DFT results

Q: What does LAK on r²SCAN geometries give for an O atom (bonded to 2 In and 1 Ga at 1.83 to 2.13 Å) (the lower in coupling of 2 such) in amorphous InGaZnO4 of low density (5.53 g/cm³) (defect-free, quenched sample 6) (remark: such values missed their lab check; a learned potential made the glass; the sign means little, as η is near 1)?
A: The quadrupole coupling C_Q of ¹⁷O is -4.15 MHz.